Simulation summary

Formula	Symmetry	Case	Functional	Mean lattice thermal conductivity at 300 K by the Boltzmann equation in a learned potential [W/(m K)]	Lattice thermal conductivity in its best direction at 300 K by the Boltzmann equation in a learned potential [W/(m K)]	Lattice thermal conductivity in its worst direction at 300 K by the Boltzmann equation in a learned potential [W/(m K)]	Ratio of the best direction's lattice thermal conductivity to the worst's at 300 K by the Boltzmann equation in a learned potential	Mean lattice thermal conductivity with one isotope of each element at 300 K by the Boltzmann equation in a learned potential [W/(m K)]	Mean width of the phonons, as a share of their frequency, at 300 K by the Boltzmann equation in a learned potential [%]
cesium thallium copper oxide CsTlCu2O2	#81	temperature: 300	Boltzmann equation in PET-MAD, on a structure that the potential relaxed and DFT didn't	0.39	0.40	0.35	1.13	0.39	6.90